{"compound": "Pt2Si3", "space_group": "P6_3/mmc", "method": "PW91", "calculated bandgap energy [eV]": 0.0}
{"compound": "WMoAl10", "space_group": "P312", "system": "Vac_Al (q = 0) defect (site 5 of 5), pure-element reservoirs, 36-atom supercell", "method": "PBE", "remark": "doubtful: it includes the strain energy of another functional's geometry", "formation energy E_f [eV]": 2.0}
{"compound": "Sn2Pt2S7Se", "space_group": "Cm", "system": "free-standing 2D crystal, 1L nanosheet", "method": "optB88-vdW", "mh* (harmonic average over directions) [mₑ]": 0.593}
{"compound": "Mg2HgZnO4", "space_group": "Amm2", "system": "neutral Zn vacancy, 32-atom cell, from the pure elements", "method": "WC", "remark": "doubtful: it includes the strain energy of another functional's geometry", "formation energy E_f [eV]": 6.2}
{"compound": "ZrTi2N3", "space_group": "P-3m1", "system": "Vac_Ti (q = 0) defect, 24-atom simulation cell", "method": "r2SCAN", "density of states within about 0.4 eV of the Fermi energy [states/eV per atom]": 0.341}
{"compound": "Ba2Sn(010) slab", "space_group": "Pnma", "system": "d_slab = 5.7 Å", "method": "PBE", "E_surf [J m⁻²]": 0.3}
{"compound": "MgZn4CdO6", "space_group": "Cm", "method": "HSE06@PBE", "calculated bandgap energy [eV]": 2.5}
{"compound": "TiNb2Mo2N5", "space_group": "P3m1", "system": "Mo-site vanadium (site 1 of 2), 25% V-doped", "method": "r2SCAN", "density of states within about 0.4 eV of the Fermi energy [states/eV per atom]": 0.311}
{"compound": "Cs2KCrF6", "space_group": "Fm-3m", "method": "r2SCAN", "net spin moment [Bohr magnetons per atom]": 0.3}
{"compound": "TaNbC2(11-20) slab", "space_group": "P-6m2", "system": "d_slab = 5.5 Å", "method": "RPBE", "remark": "doubtful", "density of states within about 0.2 eV of the Fermi energy [states/eV per atom]": 0.251}
{"compound": "ZrTiSeS2O3", "system": "free-standing 2D crystal", "method": "LDA", "valence band maximum below the vacuum level [eV]": 5.2}
{"compound": "Sr2NbTiO6", "space_group": "P4/mmm", "method": "PBEsol", "density of states within about 0.4 eV of the Fermi energy [states/eV per atom]": 0.204}